{"compound": "Mg4CdPdAs4", "space_group": "Pm", "method": "MACE-MPA-0 (machine-learned potential)", "arithmetic mean of the Voigt and Reuss shear moduli [GPa]": 13.42, "Hill-averaged Young's modulus [GPa]": 37.27, "VRH Poisson's ratio": 0.389, "polycrystalline longitudinal sound velocity [km/s]": 3.898, "polycrystalline transverse sound velocity [km/s]": 1.663, "θD^el [K]": 202.6}
{"compound": "Ba4Se3S", "space_group": "Pm-3m", "method": "PBE", "arithmetic mean of the Voigt and Reuss shear moduli [GPa]": 21.91, "Hill-averaged Young's modulus [GPa]": 54.95, "elastic constant C11 [GPa]": 82.24, "elastic constant C12 [GPa]": 14.72, "elastic constant C44 [GPa]": 16.29}
{"compound": "B3 MgSe", "method": "MACE-MPA-0 (machine-learned potential)", "arithmetic mean of the Voigt and Reuss shear moduli [GPa]": 19.03, "Hill-averaged Young's modulus [GPa]": 50.64, "elastic constant C11 [GPa]": 65.11, "elastic constant C12 [GPa]": 42.10, "elastic constant C44 [GPa]": 26.67, "VRH Poisson's ratio": 0.330}
{"compound": "BaSrBiCl", "space_group": "P4/mmm", "method": "r²SCAN", "arithmetic mean of the Voigt and Reuss shear moduli [GPa]": 17.53, "Hill-averaged Young's modulus [GPa]": 43.70, "elastic constant C11 [GPa]": 52.33, "elastic constant C12 [GPa]": 24.60, "elastic constant C13 [GPa]": 5.78, "elastic constant C33 [GPa]": 81.87}